Simulation summary

At the HSE06 ΔSCF on r2SCAN+rVV10 geometries level, a C atom (in C3H9O4Si; bonded to 2 H, O and C) of the adsorbed product of the step O-SiHMe(OEt)* + O3 → O-SiMe(OEt)(OOOH)* (earlier: SiHMe(OEt)2 binds at O-H and loses OEt as EtOH) on α-cristobalite SiO2(101) surface with 4.9 single silanol groups per nm² (surface coverage 0.61 nm⁻²) (remark: its lab check passed, but had no case like this; the product may have lower forms) shows a core-level C 1s binding energy (from the vacuum level of the adsorbate-free surface, calibrated to one measured line) of 292.48 eV.